Q: What does MS1 give for In₂PdLa (space group Fm3̄m, #225) (remark: doubtful: the cell and its end members may not have kept one structure)?
A: The energy of mixing from PdIn and LaIn in the Pm-3m structure is 70.34 meV/atom.